rev-vdW-DF2 predicts that the band of the Si-P stretch of PH2 bonded to Si (mixed with the skeletal bend at Si bonded to C, P and two Si; skeletal bend at CH bonded to three Si; one mode per cell) at the reacting site after the step PH3(g) → PH2* + H* (at the two atoms of one dimer (bare Si and bare C)) on bare Si(001)-2×1 (cell covering 2.4 square nanometres) (remark: the product may have lower forms; less sure, as it couples to atoms that were held) has a harmonic wavenumber of 476 cm-1.